We ran HSE06 on Sr5Bi2Te2S6 in P-3m1, No. 164 and found that its calculated layer band gap is 2.13 eV.